DFT results

When a (100)-oriented surface of Na<sub>3</sub>Al(HPO<sub>4</sub>)(PO<sub>4</sub>)(OH) (C2/m) (top layer a half layer of Na, then 2 O) is calculated with r²SCAN, the E − E<sub>VBM</sub> of occupied surface states is 0.22 eV, the bulk CBM minus lowest unoccupied surface-state energy is 0.33 eV and the directionally averaged tensile surface stress is 0.8 N/m.